compound  space group  case  method  result
tetragonal BaPt$_2$Li$_4$  I4/mmm, No. 139  on the lattice of BaPt2Au4  r2SCAN meta-GGA  electronic density of states near the Fermi level (within about 0.2 eV) 0.534 states/eV per atom
full-Heusler CrCo$_2$Al  -  +2% biaxial strain in the (001) plane  DFT-LDA  electronic density of states near the Fermi level (within about 0.2 eV) 1.094 states/eV per atom; ⟨v$_F$⟩ 1.159 10⁵ m/s; degree of spin polarisation around E$_F$ 95.59 %; largest single-site spin moment (m$_{max}$) 1.425 μ_B
orthorhombic TiTaAl$_2$  Cmmm, No. 65  -  DFT (PBEsol)  electronic density of states near the Fermi level (within about 0.2 eV) 0.618 states/eV per atom; ⟨v$_F$⟩ 4.314 10⁵ m/s; polycrystalline shear modulus in the Voigt-Reuss-Hill approximation 71.88 GPa; VRH-averaged elastic modulus E 184.9 GPa; Drude plasma energy ħω_p averaged over directions 5.223 eV; orientation-averaged ρλ product 9.637 10⁻¹⁶ Ω m²
cubic MgZrAuAg  F$\bar{4}$3m, No. 216  -  r2SCAN+SOC  electronic density of states near the Fermi level (within about 0.2 eV) 0.452 states/eV per atom; ⟨v$_F$⟩ 4.745 10⁵ m/s